{"formula": "GaF3(01-12) surface at a six-coordinate site", "case": "reaction Ga* + 3 F* + 3 Sn(acac)2(g) → Ga vacancy + Ga(acac)3(g) + 3 SnF(acac)(g) at a top Ga atom (originally bonded to 6 F), in-plane supercell area: 2.01 nm2", "xc": "ωB97M-V//r²SCAN+rVV10", "remark": "r2SCAN+rVV10 missed its lab check on which materials etch", "overall reaction energy per atom removed [eV]": 2.57}
{"formula": "SnF4(001)", "case": "reaction Sn* + 4 F* + 2 CH3SH(g) → Sn vacancy + SnF2(SCH3)2(g) + 2 HF(g) at a top Sn atom (originally bonded to 6 F), 1.65 nm² cell", "xc": "rev-vdW-DF2//r²SCAN+rVV10", "remark": "r2SCAN+rVV10 missed its lab check on which materials etch", "overall reaction energy per atom removed [eV]": 2.66}